Computed values

lanthanum germanide La3Ge (Pnma) by r2SCAN meta-GGA → states at the Fermi level 0.58 per eV per atom
lanthanum nickel tin antimonide LaNi2SnSb (P4/nmm) by r2SCAN meta-GGA → states at the Fermi level 0.69 per eV per atom
half-Heusler MgAgSb by r2SCAN+rVV10 → states at the Fermi level 0.12 per eV per atom
NiCu4Au5 intermetallic (P4/mmm) by r2SCAN meta-GGA → states at the Fermi level 0.35 per eV per atom
Ti11Co4In9 (Cmmm) by r2SCAN meta-GGA → states at the Fermi level 0.42 per eV per atom
Sc3Mg2Al intermetallic (P-3m1) by r2SCAN meta-GGA → states at the Fermi level 0.86 per eV per atom
yttrium rhodium iridium boride Y2Rh3Ir3B4 (P2/m) by r2SCAN meta-GGA → states at the Fermi level 0.34 per eV per atom
ScAu2Al intermetallic (P63/mmc) by r2SCAN meta-GGA → states at the Fermi level 0.50 per eV per atom
palladium gallium telluride Pd5GaTe (P4/mmm) by r2SCAN meta-GGA → states at the Fermi level 0.47 per eV per atom
Y4Co3Ga16 intermetallic (P4/mmm) by r2SCAN meta-GGA → states at the Fermi level 0.16 per eV per atom
LaW2Ge2C (P4/mmm) by r2SCAN meta-GGA → states at the Fermi level 0.37 per eV per atom
Fe2WAl (P4/mmm) by r2SCAN meta-GGA → states at the Fermi level 0.45 per eV per atom